Calculated properties

LiTe [No. 2] by GW (G0W0 from HSE06) => calculated bandgap 1.1 eV
CuGeP2 [No. 122] by MN15-L => calculated bandgap 0.0 eV
Be2CuAlTe4 [No. 121] by r2SCAN meta-GGA => calculated bandgap 1.9 eV
ordered Cs0.5Rb1.5CoO2 [No. 38] by Hartree-Fock => calculated bandgap 10.5 eV
ordered In0.25Al0.75As0.5Sb0.5 [No. 160], +1.5% biaxial strain in the (0001) plane by r2SCAN meta-GGA => calculated bandgap 0.8 eV
CdIn2SnAs4 [No. 121] by HSE06 hybrid DFT => calculated bandgap 0.3 eV
HfTa2 [No. 191] by HISS => calculated bandgap 0.0 eV
RbCd4P2As [No. 166], +0.5% biaxial strain in the (0001) plane by r2SCANh => calculated bandgap 0.7 eV